Computed values

Crystal, Symmetry, Theory, Remark, ΔHf [eV per atom]
SnSi4C5, R3m, PET-OMAD-S (machine-learned potential), -, 0.04
Ti3InN4, Pm-3m, WC, doubtful: it includes the strain energy of another functional's geometry, -1.12
intermetallic Ni3Ag3Sn2, No. 25, PBE, doubtful: it includes the strain energy of another functional's geometry, 0.09
GeV3C3Sn, No. 25, LDA, doubtful: it includes the strain energy of another functional's geometry, 0.54
TaWS4 (tantalum tungsten sulfide), No. 164, optB88-vdW, -, -1.19
Ge3C2Si, No. 194, PET-OMAD-S (machine-learned potential), -, 0.86
intermetallic SrTiNi2Zn, No. 38, optB86b-vdW, doubtful: it includes the strain energy of another functional's geometry, -0.04
CoAgAl2, P4/mmm, r2SCAN, doubtful: it includes the strain energy of another functional's geometry, -0.31